Simulation summary

Compound	Symmetry	System	Method	Surface energy γ [J m⁻²]
L21 Pd2TiAl	-	(331) slab	r2SCAN	1.75
Cs2TeF4	P4/mmm	(100) slab	r²SCAN+rVV10	0.25
La3Sc5O12	Pm	(100) slab	r2SCAN	1.23
niobium iron antimonide	F-43m	(110) slab, spin polarisation off	r2SCAN	2.12